Simulation summary

compound & case & functional & remark & (+4/+3) charge transition level above the VBM of amorphous In$_2$O$_3$ [eV] & (+3/+2) charge transition level above the VBM of amorphous In$_2$O$_3$ [eV] \\
\hline
an O vacancy with added NH near the interface of amorphous HfO2 on amorphous In2O3 & 1.3 Å into the amorphous In2O3 from interface 1 & TASK & one site in one model; a metastable level in HSE06; the glass itself may hold the carrier; the passivant doesn't stay bonded at the defect; a nearby site is lower; a lower state of another sort isn't counted; includes a wider rearrangement of the stack; its depth differs with its charge; the same calculation in HSE06 missed its lab check & 1.18 & 0.86 \\